rev-vdW-DF2//r²SCAN+rVV10 gives the etch step (*O)3Si(OH) + HF(g) → (*O)3SiF + H2O(g) (HF replacing OH) on a-SiO2 with a free-OH surface coverage of 1.4 groups/nm² (initial d(Si-O) = 1.62, 1.64, 1.64, 1.66 Å at the reacting Si, 1.62 Å bond broken, cell area 1.45 nm²) (remark: not checked against measurements; one patch of a glass that a learned potential made; one site of one small amorphous model; the surface is metastable, as it has a lower form) an adsorption energy before reaction (negative if bound) of -0.59 eV. r²SCAN+rVV10 gives the etch step (*Si)2(*SiCl)CCl + Cl2(g) → (*Si)2CCl2 + *SiCl2 (Cl2 breaking the C-Si dimer bond; C in place of the reacting Si atom) on Si(100)-(2×1), with one Cl on each dimer atom (1.18 nm² cell) (remark: not checked against measurements) an adsorption energy before reaction (negative if bound) of -0.19 eV and a reaction energy (from the separated reactants to the product) of -1.28 eV. HSE06-D3(BJ)//r²SCAN+rVV10 gives the reaction N-H* + ZnMe2 → N-ZnMe* + CH4 (first ligand exchange) on (0001)-oriented beta-Si3N4 with surface concentrations of 6.0 NH2/nm2 and 6.0 NH/nm2 (periodic cell with a 1.50 nm² cross section) (remark: not checked against measurements) an adsorption energy before reaction (negative if bound) of -0.64 eV, a reaction energy (from the separated reactants to the separated products) of -0.82 eV, a reaction energy (from the separated reactants to the separated products, at the best site found) of -1.09 eV, a reaction energy (from the separated reactants to the adsorbed products, before desorption) of -0.99 eV and a desorption energy of the gaseous product of 0.17 eV. rev-vdW-DF2//r²SCAN+rVV10 predicts that the etch step (*Ge)(*GeH)GeF2 + H2O(g) → (*Ge)GeF2(OH) + *GeH2 (H2O breaking the Ge-Ge chain bond; once the site has reacted with 1 HF) on Ge(110), with one H on each top Ge atom (1.36 nm² cell) (remark: not checked against measurements) has an adsorption energy before reaction (negative if bound) of -0.28 eV and a reaction energy (from the separated reactants to the product) of 0.43 eV.